Formula & System & Functional & Remark & Result \\
\hline
FeF3(01-12) at its fivefold site & reaction Fe(CH3)3* → Fe vacancy + Fe(CH3)3(g) at a top Fe atom (originally bonded to 5 F), 1.33 nm² cell & RPBE//r2SCAN+rVV10 & not checked against measurements; a state may be metastable; its electronic state is in doubt & E$_{des}$ of the etch product 2.80 eV \\
amorphous Ga-Zn oxide (Ga:Zn = 1:1) & Ga atom (neighbours O at 1.81, 1.88, 1.90 and 2.25 Å; H at 1.66 Å; nearest metal Zn at 2.75 Å; 1.66 Å from the defect) at an O vacancy holding one H (charge -1; as H on metal; the missing O was bonded to 2 Ga and 1 Zn; nearest metals Zn at 1.7 Å, Ga at 1.9 Å, Zn at 2.5 Å, Zn at 3.0 Å and Ga at 3.1 Å) & HSE06 ΔSCF on r2SCAN geometries & not checked against measurements; a learned potential made the glass; metals trap two of the electrons; includes a lasting rearrangement of the glass; without the cell's charged background, about 0.2 eV higher per unit of positive charge & Ga 2p XPS binding energy shift vs. the mean over Ga atoms in the defect-free film -0.13 eV \\